Computed values

H-terminated Si(001)-(2×1) apart from the reaction site, with one subsurface Ga atom directly below the reaction site, reaction SiHCl3(g) → SiHCl2* + Cl* (dissociative adsorption) at the two atoms of one dimer (bare Si and bare Si), periodic surface cell, 2.36 nm² / transition-state theory on rev-vdW-DF2//r²SCAN+rVV10 (remark: r2SCAN+rVV10 missed its lab check on barriers) / log10 r (r in s⁻¹ per free site), from the gas phase at 1 Torr and 400 °C: 0.5 / log10 r (r in s⁻¹ per free site), from the gas phase at 1 Torr and 600 °C: 0.7 / log10 r (r in s⁻¹ per free site), from the gas phase at 1 Torr and 800 °C: 1.0 / log10 r (r in s⁻¹ per free site), from the gas phase at 1 Torr and 1000 °C: 1.2 / log10(k/s⁻¹) from the adsorbed state at 400 °C: 9.0 / log10(k/s⁻¹) from the adsorbed state at 600 °C: 9.7
a-Si₃N₄ (4.3 F nm⁻², 4.3 NH nm⁻²), etch step (*N)SiF3 + HCl(g) → *NH + SiClF3(g) (HCl breaking the last Si-N back bond; once the site has reacted with 2 HF), Si site with initial Si-F bond lengths of 1.57, 1.57 and 1.58 Å and Si-N of 1.68 Å, cleavage of the 1.68 Å bond, 1.16 nm² surface cell / transition-state theory on HSE06-D3(BJ)//r²SCAN+rVV10 (remark: r2SCAN+rVV10 missed its lab check on barriers; its edge-sharing tetrahedra may be unusually reactive; one patch of a glass that a learned potential made; one site of one small amorphous model; the reference surface relaxed to a lower form; the surface is metastable, as it has a lower form) / log₁₀ of the barrier-crossing rate (s⁻¹ per free site) from the gas phase at 25 °C and 1 Torr: -11.3 / log₁₀ of the barrier-crossing rate (s⁻¹ per free site) from the gas phase at 250 °C and 1 Torr: -5.8 / log₁₀ of the barrier-crossing rate (s⁻¹ per free site) from the gas phase at 600 °C and 1 Torr: -2.7 / log10(k/s⁻¹) for barrier crossing from the adsorbed state at 25 °C: -7.2 / log10(k/s⁻¹) for barrier crossing from the adsorbed state at 250 °C: 0.5 / log10(k/s⁻¹) for barrier crossing from the adsorbed state at 600 °C: 4.5
fluorine-covered α-cristobalite SiO₂(101) at 4.9 F atoms/nm², etch step (*O)3SiF + CF2(g) → (*O)2SiF-CF2-*O (CF2 inserting into the Si-O back bond), supercell cross-section 1.63 nm² / transition-state theory on r²SCAN+rVV10 (remark: this method missed its lab check on barriers) / log₁₀ of the barrier-crossing rate (s⁻¹ per free site) from the gas phase at 25 °C and 1 Torr: -4.9 / log₁₀ of the barrier-crossing rate (s⁻¹ per free site) from the gas phase at 250 °C and 1 Torr: -2.4 / log₁₀ of the barrier-crossing rate (s⁻¹ per free site) from the gas phase at 600 °C and 1 Torr: -0.9 / log10(k/s⁻¹) for barrier crossing from the adsorbed state at 25 °C: 1.5 / log10(k/s⁻¹) for barrier crossing from the adsorbed state at 250 °C: 5.3 / log10(k/s⁻¹) for barrier crossing from the adsorbed state at 600 °C: 7.3
hydrogen-covered Ge₀.₈₇₅Sn₀.₁₂₅ (001) surface with 2×1 periodicity, apart from the reaction site, with in-plane lattice constrained to germanium (ε = −1.9%), reaction SiHCl3(g) → SiHCl2* + Cl* (dissociative adsorption) at the two atoms of one dimer (bare Ge and bare Ge), periodic surface cell, 2.56 nm² / transition-state theory on rev-vdW-DF2//r²SCAN+rVV10 (remark: r2SCAN+rVV10 missed its lab check on barriers; a barrierless path may exist; one random arrangement of the alloy) / log10 r (r in s⁻¹ per free site), from the gas phase at 1 Torr and 300 °C: -1.2 / log10 r (r in s⁻¹ per free site), from the gas phase at 1 Torr and 400 °C: -0.9 / log10 r (r in s⁻¹ per free site), from the gas phase at 1 Torr and 500 °C: -0.6 / log10(k/s⁻¹) from the adsorbed state at 300 °C: 7.2 / log10(k/s⁻¹) from the adsorbed state at 400 °C: 7.8 / log10(k/s⁻¹) from the adsorbed state at 500 °C: 8.3
Si(100)-(2×1):H (one H per dimer atom), reaction Si-H* + Si2H6 → Si-SiH3* + SiH4 (ligand exchange on a hydrogen-ended surface), slab area 1.18 nm² per cell / transition-state theory on HSE06-D3(BJ)//r²SCAN+rVV10 with a CCSD(T) cluster correction (remark: not checked against measurements) / log10 of the barrier-crossing rate in s⁻¹ per vacant site from the gas phase at 100 °C and 1 Torr: -27.2 / log10 of the barrier-crossing rate in s⁻¹ per vacant site from the gas phase at 200 °C and 1 Torr: -21.0 / log10 of the barrier-crossing rate in s⁻¹ per vacant site from the gas phase at 300 °C and 1 Torr: -16.9 / log10 of the barrier-crossing rate in s⁻¹ per vacant site from the gas phase at 400 °C and 1 Torr: -14.1 / log10(k/s⁻¹) from the adsorbed state at 100 °C: -22.3 / log10(k/s⁻¹) from the adsorbed state at 200 °C: -14.9
fluorinated m-HfO₂(1̄11) with 18.3 F/nm², ligand transfer F* + Al(CH3)3 → CH3* + AlF(CH3)2, which hands CH3 to a top Hf atom (originally bonded to 5 F and 3 O), 1.31 nm^2 surface supercell / transition-state theory on ωB97M-V//r²SCAN+rVV10 (remark: r2SCAN+rVV10 missed its lab check on barriers; a higher saddle may lie on the way; the products lie above the transition state; the starting site has a lower form; the surface is metastable, as it has a lower form) / log10 r (r in s⁻¹ per free site) from the gas phase at 1 Torr, 150 °C: 3.5 / log10 r (r in s⁻¹ per free site) from the gas phase at 1 Torr, 250 °C: 2.7 / log10 r (r in s⁻¹ per free site) from the gas phase at 1 Torr, 350 °C: 2.1 / log10(k/s⁻¹) from the adsorbed state at 150 °C: 6.9 / log10(k/s⁻¹) from the adsorbed state at 250 °C: 7.8 / log10(k/s⁻¹) from the adsorbed state at 350 °C: 8.4
Cl-covered Si(001)-2×1, reaction PH3(g) + Cl* → PH2* + HCl(g) (exchange with a surface group; the two bonds swap partners) at a surface Ge atom next to Si, periodic surface cell, 2.36 nm² / transition-state theory on ωB97M-V//r²SCAN+rVV10 (remark: not checked against measurements) / log10 r (r in s⁻¹ per free site), from the gas phase at 1 Torr and 400 °C: -3.0 / log10 r (r in s⁻¹ per free site), from the gas phase at 1 Torr and 600 °C: -1.8 / log10 r (r in s⁻¹ per free site), from the gas phase at 1 Torr and 800 °C: -0.9 / log10 r (r in s⁻¹ per free site), from the gas phase at 1 Torr and 1000 °C: -0.3
clean Ge(001)-(2×1), reaction C2H2(g) → C2H2* (addition to dangling bonds; one C atom bonds to each site) at the two atoms of one dimer (bare Ge and bare Ge), periodic surface cell, 2.56 nm² / transition-state theory on rev-vdW-DF2//r²SCAN+rVV10 (remark: r2SCAN+rVV10 missed its lab check on barriers) / log10 r (r in s⁻¹ per free site), from the gas phase at 1 Torr and 300 °C: 4.2 / log10 r (r in s⁻¹ per free site), from the gas phase at 1 Torr and 400 °C: 4.0 / log10 r (r in s⁻¹ per free site), from the gas phase at 1 Torr and 500 °C: 3.8 / log10(k/s⁻¹) from the adsorbed state at 300 °C: 10.2 / log10(k/s⁻¹) from the adsorbed state at 400 °C: 10.5 / log10(k/s⁻¹) from the adsorbed state at 500 °C: 10.7